{"formula": "hexagonal Mn3Sn", "sg": "P6_3/mmc", "case": "(0001) slab, 8.5 Å thick layer", "xc": "DFT-PBEsol", "work function [eV]": 4.54}
{"formula": "monoclinic Cu4BiAs2PS4", "sg": "Pm", "xc": "PET-MAD-S 1.6 (machine-learned potential)", "volume [Å³ per atom]": 20.0}
{"formula": "tetragonal lanthanum nickel borocarbide", "sg": "I4/mmm", "case": "(100) slab, 3.8 Å thick layer", "xc": "r2SCAN+rVV10", "density of states within about 0.2 eV of the Fermi level [states/eV per atom]": 0.534}
{"formula": "monoclinic ordered Sn0.375Si0.25Ge0.375", "sg": "Cm", "xc": "SCAN", "volume [Å³ per atom]": 26.4}